| formula | case | theory | remark | result |
|---|---|---|---|---|
| bare C54-phase TiSi2(001) | surface Ti atom (bonded to 8 Si, and to F of the adsorbate; 0.1 Å above the adsorbate-free surface's top heavy atom; one of 2 alike) beside intact adsorbed TiF4, adsorbed at an areal density of 0.64/nm² | PBEsol ΔSCF on r2SCAN+rVV10 geometries | its lab check passed, but had no case like this; the thin slab distorts; the surface is metastable, as it has a lower form | Ti 2p3/2 CLS relative to the substrate component 0.86 eV |
| bare anatase TiO2(101) | surface Ti atom (bonded to 4 O, and to N of the adsorbate; 0.9 Å below the adsorbate-free surface's top heavy atom) beside the adsorbed product of the step Hf(NMe2)3* → Hf(NMe2)2* + NMe2* (earlier: Hf(NMe2)4 dissociates at its bond to NMe2), coverage 0.86 per nm² | r2SCAN ΔSCF on r2SCAN+rVV10 geometries | its lab check passed, but had no case like this; the product may have lower forms; less sure, as electrons probably drifted into a level that the hole pulls down; less sure for a transition metal in a compound | Ti 2p3/2 CLS relative to the substrate component -0.85 eV; final-state term of ΔEB(Ti 2p3/2) relative to the substrate peak 0.01 eV |